| crystal | symmetry | system | theory | remark | net spin moment [Bohr magnetons per atom] |
|---|---|---|---|---|---|
| TaMoMnGe | F-43m | - | TM | - | 0.49 |
| MnCo6Pt | Pmm2 | - | DFT-PBEsol | doubtful | 0.87 |
| CoAgPtNiAl4 | Pmmm | 1/1 superlattice | PBEsol+SOC | - | 0.05 |
| TiMnCoGa | F-43m | - | mBEEF | doubtful | 0.87 |
| CsTmO2 | R-3m | - | HISS | - | 0.50 |
| PrNi2In | Pmma | - | MS-PBEl | - | 0.53 |
| CrHfN2 | I41/amd | - | GAM | - | 0.74 |
| Co4Ni | Immm | - | DFT-PBEsol | - | 1.40 |
| Pu2Ir3Rh3B4 | P6/mmm | 2 + 2 superlattice | PBEsol+SOC | doubtful: differences from other cells or methods may come from unequal k-meshes, smearings or other settings | 0.80 |
| CsMnBr3 | P63/mmc | - | DFT-r2SCAN | not the ground state | 1.00 |
| NaCuMnTeSe | P3m1 | 1/1 superlattice | PBEsol0 | - | 1.00 |
| MnAl2Ga | P63/mmc | - | EV93 | - | 0.38 |